Simulation summary

Compound & Space group & System & lab value & Functional & Result \\
\hline
BaSrHf2O6 & Cmmm, #65 & - & - & SevenNet-l3i5 (machine-learned potential) & G_H 93.42 GPa; E_VRH 232.9 GPa; highest Γ-point phonon frequency of the simulation cell 774.6 cm⁻¹; Poisson's ratio (Voigt–Reuss–Hill average) 0.247; longitudinal sound speed in the polycrystalline material 5.980 km/s; speed of sound (shear waves, polycrystal) 3.467 km/s \\
wurtzite GaP(10-10) surface & - & 10.0 Å thick layer & GaP (F-43m): ionisation energy = 6 eV (approximate) & HSE06@PBE & valence band maximum below the vacuum level 5.7 eV \\